DFT results

At the r2SCAN level, the W_Ru-N_i pair in hexagonal Ru [P6<sub>3</sub>/mmc, No. 194] (96-site cell, d<sub>pair</sub> = 4.56 Å, 1 host neighbor in common, CN(N–Ru) = 6) shows a change in the relaxation volume on pairing of 0.0 Å³, a largest displacement of a host atom of 0.14 Å, a Bader charge of W of 0.88 e, a shortest W-Ru distance of 2.59 Å, a displacement of W off the lattice site of 0.03 Å and a Bader charge of N of -1.09 e.